DFT results

Q: What does r2SCAN+rVV10 give for a C atom (bonded to 2 O and C) of intact adsorbed acetic acid on Ru(0001), with a quarter layer of O in hcp hollows (2×2) (coverage 0.99 per nm²)?
A: The length of the shortest carbon–oxygen bond is 1.24 angstrom, the d_max(C–O) is 1.30 angstrom, the C-C bond distance is 1.49 angstrom and the height z (z = 0 at the top heavy atom of the adsorbate-free surface) is 2.0 angstrom.

Q: What does r2SCAN+rVV10 give for a C atom (bonded to 2 O and C) of intact adsorbed acetic acid on fluorinated m-HfO₂(1̄11) slab with 18.3 F atoms per nm² of surface (adsorbed at a surface density of 0.76 × 10¹⁴ per cm²) (remark: the surface is metastable, as it has a lower form; a bond of the surface opens)?
A: The length of the shortest carbon–oxygen bond is 1.24 angstrom, the d_max(C–O) is 1.30 angstrom, the C-C bond distance is 1.48 angstrom and the height z (z = 0 at the top heavy atom of the adsorbate-free surface) is 1.1 angstrom.